ZrTeS₄ in No. 12; r2SCAN+rVV10; electron effective mass m* 0.46 m_0